According to DFT (PBEsol), the band of the O-H stretch of OH bonded to Si (one mode per cell) at the reacting site after the step Zr-O-H* + HfCl4 → Zr-O-HfCl3* + HCl (earlier: ZrCl4 binds at O-H and loses Cl as HCl, then H2O replaces the grafted group's Cl with OH, releasing HCl (three times)) on hydroxylated α-cristobalite SiO₂(101) (single silanols, 4.9 OH/nm²) (simulation cell of 1.6 nm²) (remark: such values missed their lab check in r2SCAN+rVV10; the product may have lower forms) has a harmonic wavenumber of 3650 cm-1.